Formula & Space group & Method & Magnetic moment per atom [μ_B/atom] \\
\hline
CaU2O6 & Immm, no. 71 & r2SCAN+U & 0.00 \\
CoNiAl2 & P4/mmm, no. 123 & r2SCAN & 0.18 \\
Cu2NiF6 & C2/c, no. 15 & r2SCAN+U & 0.00 \\
CaGaNpCl6 & P-31c & r2SCAN+U & 0.44 \\